compound  space group  case  theory  remark  result
triclinic Pb7Se8Sn  #2  neutral Se vacancy (site 2 of 4), 32 atoms/cell  HSE  -  calculated widest gap near the Fermi level 0.231 eV; calculated gap between filled and empty levels 0.231 eV
inverse Heusler FeGaMn2  #216  (110)-oriented surface, film 4.0 angstroms in thickness  HISS  doubtful  work function 4.4 eV
Cd4SnS5  I4/mmm  -  MACE-MPA-0 (machine-learned potential)  -  energy of formation -0.5 eV per atom
PuRu2  Fd-3m  neutral Ru-on-Pu antisite, 24-atom cell, Ru-rich  DFT-LDA  doubtful: it includes the strain energy of another functional's geometry  defect formation energy 1.9 eV
monoclinic Mo2Se8TaW  #8  neutral interstitial Mo, 24 atoms/cell  HISS  doubtful: the cells may differ in a second way, such as a distortion that only some of them made, so their differences needn't come from the stated change  density of states within about 0.4 eV of the Fermi level 0.091 states/eV per atom
rhombohedral CsOsF6 (cesium hexafluoroosmate(V))  #166  -  mBEEF  -  largest spin moment on one atom 2.269 μB
rhombohedral AlGa3Zn3  #148  neutral He interstitial, 28 atoms/cell  r²SCAN  -  largest shift of a host atom 1.341 Å
tetragonal Br4Cs2I2Ta  #139  -  MACE-MPA-0 (machine-learned potential)  -  energy of formation -1.4 eV per atom
trigonal CaCu2S2  #164  (11-20)-oriented surface, film 15.4 angstroms in thickness  EV93  -  calculated smallest direct gap 1.315 eV
monoclinic La2O9SiTi2  #12  -  r2SCAN+rVV10  doubtful: it includes the strain energy of another functional's geometry  energy of formation -3.6 eV per atom
rhombohedral AlBiMg2O6  #146  neutral Bi vacancy, relative to the pure elements, supercell of 40 atoms  GGA-PBEsol  -  defect formation energy 9.7 eV
cubic AlCr4Te8  #216  (001)-oriented surface, film 5.5 angstroms in thickness  GGA-PBEsol  -  surface energy 0.3 J/m²
tetragonal MgSbZr  #129  (001)-oriented surface, film 14.7 angstroms in thickness  GGA-PBEsol  -  surface energy 0.7 J/m²
Cd2HgSe2Te  P3m1  -  GGA-PBEsol  -  elastic constant C44 12.51 GPa; Poisson's ratio (Hill average) 0.364; longitudinal speed of sound in a polycrystal 3.202 km/s; transverse speed of sound in a polycrystal 1.481 km/s; elastic Debye temperature 159.4 K
triclinic AgIrLa2Zn  #2  -  r²SCAN  -  density of states within about 0.4 eV of the Fermi level 0.653 states/eV per atom
monoclinic Pb6SSe3Te2  #12  -  GGA-PBEsol  doubtful  hole mass (harmonic mean over directions) 0.105 m_e
hexagonal La5Pb3S  #193  substitutional Ga on the Pb site, 1-in-12 replacement  GGA-PBEsol  -  density of states within about 0.4 eV of the Fermi level 0.826 states/eV per atom
tetragonal Ni8Sb  #139  -  MVS  -  density of states within about 0.4 eV of the Fermi level 1.216 states/eV per atom; spin polarisation near the Fermi level -70.86 %; largest spin moment on one atom 0.607 μB
tetragonal Np (neptunium)  #129  (100)-oriented surface, film 11.4 angstroms in thickness  PET-OMat-S (machine-learned potential)  -  surface energy 1.5 J/m²
tetragonal AlBNb4  #124  (101)-oriented surface, film 5.8 angstroms in thickness  HSE  -  work function 3.7 eV
orthorhombic AsBa4H2Sb  #74  -  mBEEF  doubtful: it includes the strain energy of another functional's geometry  energy of formation -1.0 eV per atom
monoclinic In2N8Sc3Y3  #6  -  r²SCAN  -  lattice constant a 6.608 Å; lattice constant b 3.325 Å; lattice constant c 9.974 Å
CrB-type strontium monogermanide  #63  (001)-oriented surface, film 14.5 angstroms in thickness  GGA-PBEsol  -  surface energy 0.6 J/m²
monoclinic Al4GaInSb6  #6  substitutional Tl on the In site, 1-in-4 replacement  r2SCAN+rVV10  -  substitution energy 0.7 eV
Hf4InTe8  R-3m  neutral Hf vacancy (site 2 of 2), 26-atom cell, from the pure elements  optB88-vdW  doubtful  defect formation energy 3.8 eV
monoclinic Hf2N8NbZr5  #10  substitutional Pb on the Hf site, 1-in-4 replacement  r²SCAN  -  lattice constant a 6.533 Å; lattice constant b 4.584 Å; lattice constant c 7.267 Å; mean distance from the doped site to its 6 nearest neighbours 2.481 Å; change in volume per atom 2.965 %
Al3Ir2PdZr3  -  film with its surfaces parallel to the (10-10) planes, around 12 Å in thickness, indices relative to the ordered structure's axes  r²SCAN  -  density of states within about 0.2 eV of the Fermi level 0.627 states/eV per atom
orthorhombic Co2GeNSr  #63  (100)-oriented surface, film 3.9 angstroms in thickness  r²SCAN  -  mean distance to the nearest neighbour 2.004 Å; distance between the film's outermost nuclei 2.551 Å; shortest distance between two atoms 1.666 Å
tetragonal AlCrCu  #129  neutral antisite Al on the Cu sublattice, relative to the pure elements, supercell of 24 atoms  HSE  doubtful: it includes the strain energy of another functional's geometry  defect formation energy 0.4 eV
monoclinic Ag7Cu2  #12  neutral Ag vacancy (site 2 of 4), 36 atoms/cell  GGA-PBEsol  -  density of states within about 0.4 eV of the Fermi level 0.295 states/eV per atom
trigonal Cs2H6MnNa  #164  neutral Mn vacancy, 60 atoms/cell  r2SCAN+rVV10  -  net spin moment of the cell 13 μB; largest spin moment on one atom 2.586 μB
triclinic Ga3In5Sb8  #1  substitutional Si on the Ga site (site 3 of 3), 1-in-6 replacement  HSE  -  calculated gap between filled and empty levels 0.000 eV